We ran r2SCAN on Fe substituting for Co in Heusler Co2MnGa (space group Fm-3m) (1 in 16) and found that its a-axis length is 5.702 angstrom, its average distance from the dopant site to its 8 nearest neighbors is 2.532 angstrom and its relative change in volume per atom is 1.320 %.
When the Zn(Al) defect (site 2 of 2) in monoclinic Ga3Al2P2As3 (space group Cm) (1 in 6) is calculated with r2SCAN, the a-axis length is 13.11 angstrom, the b is 3.931 angstrom, the lattice parameter c is 9.670 angstrom, the average distance from the dopant site to its 4 nearest neighbors is 2.414 angstrom and the relative change in volume per atom is -0.261 %.
We ran PBEsol on a slab cut parallel to the (110) plane of PbSbO2I (about 11 Å thick (on the ordered crystal's own axes)) and found that its a-axis length is 7.833 angstrom, its b is 8.520 angstrom, its average nearest-neighbor distance is 2.288 angstrom and its thickness t measured between outermost atomic centres is 10.86 angstrom.
We ran r2SCAN on Ge substituting for V in B2 VRu (space group Pm-3m) (6.25% Ge) (remark: doubtful: the cells may be in different spin or electronic states, so their differences needn't come from the stated change) and found that its a-axis length is 2.995 angstrom, its average distance from the dopant site to its 8 nearest neighbors is 2.564 angstrom and its relative change in volume per atom is 0.859 %.
We ran r2SCAN on LiHg2TlS4 (space group I-42m) and found that its a-axis length is 5.845 angstrom and its lattice parameter c is 11.66 angstrom.
When tetragonal YRhBC (space group P4/nmm) is calculated with r2SCAN, the a-axis length is 3.694 angstrom and the lattice parameter c is 7.757 angstrom.
We ran r2SCAN on the Cl(C) defect in hexagonal Zr3CN2 (space group P-6m2) (1 in 6) and found that its a-axis length is 3.236 angstrom, its lattice parameter c is 16.75 angstrom, its average distance from the dopant site to its 6 nearest neighbors is 2.521 angstrom and its relative change in volume per atom is 1.871 %.
When the Pt(Cu) defect in tetragonal AgCuHgGeS4 (space group I-4) (1 in 4) is calculated with r2SCAN, the a-axis length is 5.629 angstrom, the lattice parameter c is 10.94 angstrom, the average distance from the dopant site to its 4 nearest neighbors is 2.348 angstrom and the relative change in volume per atom is 1.129 %.
When Ca3RhZn3 (space group P-1) is calculated with r2SCAN, the a-axis length is 4.190 angstrom, the b is 5.800 angstrom and the lattice parameter c is 14.63 angstrom.
We ran r2SCAN on the Au(Mo) defect in C40 molybdenum disilicide (1 in 9) and found that its a-axis length is 4.621 angstrom, its lattice parameter c is 6.603 angstrom, its average distance from the dopant site to its 10 nearest neighbors is 2.691 angstrom and its relative change in volume per atom is 2.536 %.
When the O(N) defect (site 2 of 2) in rhombohedral B3N2As (space group R32) (25% O) is calculated with r²SCAN+D3(BJ), the a-axis length is 4.315 angstrom, the lattice parameter c is 29.14 angstrom, the average distance from the dopant site to its 3 nearest neighbors is 1.515 angstrom and the relative change in volume per atom is -1.552 %.
We ran r2SCAN on the Ga(Al) defect (site 2 of 2) in orthorhombic V12Al3Ge (space group Pmmm) (1 in 6) and found that its a-axis length is 4.696 angstrom, its b is 4.743 angstrom, its lattice parameter c is 9.727 angstrom, its average distance from the dopant site to its 12 nearest neighbors is 2.671 angstrom and its relative change in volume per atom is -0.206 %.
When tetragonal Mg2ZrPt9 (space group P4/mmm) is calculated with r2SCAN, the a-axis length is 3.969 angstrom and the lattice parameter c is 11.82 angstrom.
We ran r2SCAN on cubic MgYIr4 (space group F-43m) and found that its a-axis length is 7.435 angstrom.
When cubic Sr8Rh5 (space group Pm-3m) is calculated with r2SCAN, the a-axis length is 7.260 angstrom.
We ran rev-vdW-DF2 on monoclinic Te3As4 (space group C2/m) and found that its a-axis length is 6.972 angstrom, its b is 4.032 angstrom, its lattice parameter c is 13.11 angstrom, its density is 6.247 g/cm3, its average nearest-neighbor distance is 2.805 angstrom and its As–neighbour distance averaged over the 3 closest atoms is 2.742 angstrom.
When the Ir(Co) defect in rhombohedral CoPd5 (space group R32) (1 in 4) is calculated with PBEsol, the a-axis length is 4.696 angstrom, the lattice parameter c is 13.37 angstrom, the average distance from the dopant site to its 12 nearest neighbors is 2.731 angstrom and the relative change in volume per atom is 0.783 %.
We ran r2SCAN on orthorhombic Sc4SnS3 (space group Cmmm) and found that its a-axis length is 7.708 angstrom, its b is 10.82 angstrom, its lattice parameter c is 3.757 angstrom, its density is 4.181 g/cm3, its average nearest-neighbor distance is 2.645 angstrom and its S–neighbour distance averaged over the 6 closest atoms is 2.664 angstrom.
When the Pt(Sb) defect in rhombohedral Sb2Se2Te (space group R-3m) (1 in 26) is calculated with r²SCAN+D3(BJ), the a-axis length is 4.102 angstrom, the lattice parameter c is 29.55 angstrom, the average distance from the dopant site to its 6 nearest neighbors is 2.679 angstrom and the relative change in volume per atom is -0.827 %.
We ran PBEsol on a slab cut parallel to the (110) plane of Pd2AuBi (about 9 Å thick) and found that its a-axis length is 4.645 angstrom, its b is 6.569 angstrom, its average nearest-neighbor distance is 2.776 angstrom and its thickness t measured between outermost atomic centres is 7.496 angstrom.
When triclinic barium pyrovanadate (space group P-1) is calculated with HSE06, the a-axis length is 7.106 angstrom, the b is 7.402 angstrom and the lattice parameter c is 7.646 angstrom.
We ran r2SCAN on the Pb(Sb) defect in cubic IrSbTe (space group P2_13) (1 in 8) and found that its a-axis length is 6.463 angstrom, its average distance from the dopant site to its 4 nearest neighbors is 2.778 angstrom and its relative change in volume per atom is 0.729 %.
We ran r2SCAN on the In(Sn) defect in orthorhombic Na2ZnSn2S6 (space group Fdd2) (1 in 8) and found that its a-axis length is 13.11 angstrom, its b is 23.74 angstrom, its lattice parameter c is 7.302 angstrom, its average distance from the dopant site to its 4 nearest neighbors is 2.473 angstrom and its relative change in volume per atom is 0.263 %.
We ran r2SCAN on Sr substituting for La in Mg2LaAg (space group F-43m) (1 in 8) and found that its a-axis length is 7.343 angstrom, its average distance from the dopant site to its 8 nearest neighbors is 3.216 angstrom and its relative change in volume per atom is 0.844 %.